Computed values

amorphous SiO₂ with 4.1 OH/nm², reaction [C6H4N3]* + Ru(tmm)(CO)3 → [C6H4N3]Ru(tmm)(CO)2* + CO (Ru(tmm)(CO)3 = tricarbonyl(trimethylenemethane)ruthenium) at a full inhibitor layer of benzotriazole (bound by benzotriazole + OH* → C6H4N3* + H2O; 2.1 per nm²), less one molecule per cell,, 1.45 nm² cell, gas at 10 Pa
functional: transition-state theory on HSE06-D3(BJ)//r2SCAN+rVV10
remark: not checked against measurements; a lower path may exist; an unconfirmed saddle; one patch of a glass that a learned potential made; the reference layer relaxed to a lower form; the slab has a lower form; with estimated vibrations
lg(k/s⁻¹) for the reaction starting from the adsorbed state, 250 °C: -7.8